Simulation summary

Compound, Space group, Functional, Remark, Result
ScRu, "R-3m, #166", revPBE, -, electronic density of states near the Fermi level (within about 0.4 eV) 0.885 states/eV per atom
Si3H, P-3m1, r²SCAN, doubtful: it includes the strain energy of another functional's geometry, formation energy per atom 0.03 eV atom⁻¹